{"compound": "ordered Zn0.75Cd0.25O", "space_group": "Pm-3m, cubic", "method": "rSCAN", "remark": "doubtful: it includes the strain energy of another functional's geometry", "energy of mixing from CdO and ZnO in the Fm-3m structure [meV/atom]": 106.9}